DFT results

Formula & Functional & Nickel 3d occupation number per atom & DOS-weighted average of E − EF over occupied Ni 3d states [eV] & Indium 5s occupation number per atom & DOS-weighted average of E − EF over occupied In 5s states [eV] & Indium 5p occupation number per atom & Sulfur 3p occupation number per atom \\
\hline
Ni3In2S2 shandite & r²SCAN & 8.8 & -2.24 & 1.4 & -5.68 & 1.9 & 4.5 \\